Simulation summary

When GaCl3 adsorbed on a-HfO₂ with a surface OH coverage of 6.7 per nm² (surface cell area 1.19 nm², p = 10 Pa) is calculated with transition-state theory on rev-vdW-DF2//r²SCAN+rVV10 (remark: not checked against measurements; includes a surface proton's move; one patch of a glass that a learned potential made), the log10 θ_mol,eq (fractional, non-reactive) at 250 °C is 0.0.
When the reaction [C7H17NO2Si]H* + Hf(NMe2)4 → [C7H17NO2Si]Hf(NMe2)3* + HNMe2 (Hf(NMe2)4 = tetrakis(dimethylamido)hafnium) at a full inhibitor layer of (3-aminopropyl)triethoxysilane (bound by APTES → SiC7H18NO2* + C2H5O*; 1.3 per nm²) on W (110), bare (simulation cell cross-section 1.48 nm²) is calculated with rev-vdW-DF2//r²SCAN+rVV10 (remark: not checked against measurements; the reference layer relaxed to a lower form), the ETS relative to the separated reactants is 0.27 eV, the energy of the adsorbed products relative to the separated reactants is -0.29 eV and the reaction energy from the separated reactants to the separated products is 0.27 eV.